DFT results

1. free-standing (100)-cut slab of CaF₂-type CeO$_2$ (Fm-3m) containing 6 cation planes, 1 NH$_3$ adsorbed on each surface per 29 Å² cell: r2SCAN+rVV10 (remark: not checked against measurements) tensile surface stress along the 5.43 Å in-plane lattice vector (compression negative) -0.88 N/m, surface stress ⊥ 5.43 Å cell edge (+ tensile, − compressive) -0.89 N/m, absolute off-diagonal component of the surface stress tensor, with one axis along the 5.43 Å cell edge 0.54 N/m